Simulation summary

orthorhombic ThCeO4 [Pmmn, no. 59]
functional: r2SCAN
crystallographic density Dx: 8.60 g cm⁻³
ΔE vs. competing phases: 7 meV/atom
cohesive energy: 7.49 eV/atom

alpha-alumina [R-3c, no. 167]
functional: r2SCAN
crystallographic density Dx: 3.99 g cm⁻³
ΔE vs. competing phases: -314 meV/atom
cohesive energy: 6.45 eV/atom
experimental value: density = 3950 kg/m³ (fiber FP), cohesive energy = 6.342 eV per atom (hexagonal, 0 K)

rhombohedral InMgLiTeO6 [R3, no. 146]
functional: r2SCAN
crystallographic density Dx: 5.62 g cm⁻³
ΔE vs. competing phases: 35 meV/atom
cohesive energy: 4.40 eV/atom

triclinic SnHf3O8 [P-1, no. 2]
functional: r2SCAN
crystallographic density Dx: 9.34 g cm⁻³
ΔE vs. competing phases: 42 meV/atom
cohesive energy: 7.05 eV/atom